First-principles data

According to QSGW, cubic perovskite rubidium magnesium fluoride (Pm-3m) has a QSGW direct band gap of 14.56 eV. At the HSE06 hybrid DFT level, Ba5Te2O11 (C2/m) shows a calculated minimum vertical gap between the valence and conduction bands of 4.16 eV. At the r2SCAN+rVV10 level, CsPd2P2 (I4/mmm) shows a magnetic moment of 0.00 Bohr magnetons per atom. At the r2SCAN+rVV10 level, tetragonal K₂BaO₂ (P-4m2) shows a magnetic moment of 0.00 Bohr magnetons per atom. According to r2SCAN+D4, orthorhombic HfNF (Pmmn) has a heat of formation of -2.81 eV per atom. At the r2SCAN meta-GGA level, cubic CaPd₆Bi (Fm-3m) shows a density ρ of 10.84 g/cm³, an E_hull (compound itself excluded from the hull) of -12 meV atom⁻¹, a cohesive energy Ec of 4.04 eV per atom and an electronic DOS g(EF) of 0.27 per eV per atom. At the r2SCAN meta-GGA level, rhombohedral ZnB₂O₄ (zinc metaborate) (R-3) shows a magnetic moment of 0.00 Bohr magnetons per atom. According to r2SCAN+rVV10, B20 RuGe (P213) has a heat of formation of -0.28 eV per atom. At the HSE06 hybrid DFT level, InNbTeO5(TeO3) (Pca21) shows a calculated band gap of 3.97 eV. According to rev-vdW-DF2, rhombohedral ZnSnF₆ (zinc hexafluorostannate) (R-3) has a heat of formation of -2.50 eV per atom. According to r2SCAN+rVV10, a (1 0 0)-oriented surface of orthorhombic TiNb₂SnH₂ (Ama2) has a surface formation energy of 2.07 J/m^2. According to rev-vdW-DF2, orthorhombic germanium monosulfide (Pnma) has a heat of formation of -0.34 eV per atom. Experiment gives it a formation enthalpy of -69 kJ/mol (298 K). According to r2SCAN meta-GGA, tetragonal BiTh₂N₂ (I4/mmm) has a density ρ of 9.94 g/cm³, an E_hull (compound itself excluded from the hull) of -171 meV atom⁻¹, a cohesive energy Ec of 6.47 eV per atom and an electronic DOS g(EF) of 0.16 per eV per atom. When it is measured, the density is 10.3 g/cm³ ((Na0.25Bi0.75)2O2Cl type, X-ray density). According to GGA-PBE, a (2 2 1)-oriented surface of cubic LiLa₃ (Pm-3m) has a surface formation energy of 0.73 J/m^2. At the r2SCAN level, 4H-SiC, doped with 10^19.1 cm⁻³ B, grown at 2200 °C with anion share 1 and 10^−1 bar of hydrogen (remark: hydrogen from H2 or its compound with the anion, whichever gives it the lower chemical potential) shows a decimal logarithm of the hole number density per cubic centimetre of 18.29, a decimal logarithm of the solubility in atoms per cubic centimetre of 19.93 and a solute supersaturation Δμ of -0.627 eV. At the r2SCAN meta-GGA level, tetragonal La₂BiO₂ (I4/mmm) shows a heat of formation of -2.93 eV per atom. According to r2SCAN meta-GGA, rhombohedral K₂Zn(SO₃)₂ (R-3m) has a calculated band gap of 4.66 eV. According to r2SCAN meta-GGA, trigonal GdY₂Zn₃ (P-3m1) has a heat of formation of -0.37 eV per atom. At the r2SCAN meta-GGA level, hexagonal PmPdAs (P6₃/mmc) shows a density ρ of 8.57 g/cm³, an E_hull (compound itself excluded from the hull) of -44 meV atom⁻¹ and an electronic DOS g(EF) of 0.28 per eV per atom. According to r2SCAN meta-GGA, a (0 0 1)-oriented surface of tetragonal Mg₄Rh₃PtGa (I4mm) has an adsorption energy E_ads of H at the r2SCAN level of -0.34 eV, a r²SCAN adsorption energy of CO of -0.63 eV and a ΔE(H*) − ΔE(CO*) computed with r2SCAN of 0.29 eV. At the HSE06 hybrid DFT level, orthorhombic BaCaSi (Pnma) shows a calculated band gap of 0.66 eV. At the RPBE level, a (1 1 0)-oriented surface of tetragonal Ti₄NbTe₄ (I4/m) shows a ΔE_H (RPBE) of -0.02 eV. At the r2SCAN+rVV10 level, a (1 1 0)-oriented surface of cubic thallium iodide shows an ionisation energy I at the semilocal level of 5.69 eV and a semi-local DFT electron affinity (EA) of 3.81 eV. Measurements on TlI (Cmcm) find an ionisation energy of 5.6 eV (photoelectric emission) and an electron affinity of 3 eV. At the r2SCAN meta-GGA level, orthorhombic Ca₅Sb₃F (Pnma) shows a r2SCAN high-frequency relative permittivity of 8.39.